Computed values

Compound & Space group & Case & Theory & Result \\
\hline
Ga$_3$Al$_3$P$_4$N$_2$ & P3m1 & -2.4% biaxial strain in the (11-20) plane & PET-OMat-S+D3(BJ) (machine-learned potential) & energy relative to the unstrained cell 13.34 meV/atom; mean in-plane stress, positive in tension -5.435 GPa \\
Sr$_2$Ca$_2$Mg$_2$P$_2$BiSb & Cm & - & r2SCAN & electron effective mass 0.34 electron masses \\